| Compound | Symmetry | System | Method | Remark | Result |
|---|---|---|---|---|---|
| monoclinic HfO2 | P21/c | C on O's site next to interstitial H, on the O site with 3 Hf neighbours at a mean 2.08 Å, net spin 0 μB at charge +3 and 1 μB at charge +2, in a metastable form at charge +2 | HISS | it has rearranged away from the named sites; one charge is never the lowest (negative U); from an extrapolated curve; such barriers missed their lab check, and real ones can be far lower | Eb,n (classical, CC diagram, q = +3 before capture) 0.02 eV |
| GaN | - | tungsten interstitial, total magnetic moment 1 μB for q = +3 and 2 μB for q = +2, metastable configuration at q = +2 | r²SCAN | from an extrapolated curve; such barriers missed their lab check, and real ones can be far lower | Eb,n (classical, CC diagram, q = +3 before capture) 0.05 eV; Marcus barrier for electron capture in charge state +3 0.02 eV; classical hole-capture energy barrier from the crossing of the configuration-coordinate curves, initial charge +2 0.31 eV; ΔEb for h⁺ capture (Marcus), initial charge state +2 0.41 eV |
| alpha-quartz SiO2 | P3221 | potassium interstitial, total magnetic moment 1 μB for q = 0 and 0 μB for q = -1, metastable configuration at q = 0 | r²SCAN | one charge is never the lowest (negative U); such barriers missed their lab check, and real ones can be far lower | Eb,n (classical, CC diagram, q = 0 before capture) 0.01 eV; Marcus barrier for electron capture in charge state 0 0.00 eV; classical hole-capture energy barrier from the crossing of the configuration-coordinate curves, initial charge -1 1.68 eV; ΔEb for h⁺ capture (Marcus), initial charge state -1 0.75 eV |
| 3C-SiC | F-43m | vacancy of Si, net spin 0 μB at charge 0 and 1 μB at charge -1, in a metastable form at charge -1 | DD-r²SCAN | the spin is unsure; may be a broken-symmetry spin state; such barriers missed their lab check, and real ones can be far lower | Eb,n (classical, CC diagram, q = 0 before capture) 0.27 eV; Marcus barrier for electron capture in charge state 0 0.27 eV; ΔEb for h⁺ capture (Marcus), initial charge state -1 2.28 eV |